Formula, Functional, Adsorption energy of the last O atoms added [eV], Mean ΔE_ads per adsorbed O atom [eV]
atomic oxygen on the Ru(0001) surface following a 30 L O2 exposure at 400 K, "r2SCAN (VASP, hop ceiling: 20)", -2.40, -2.75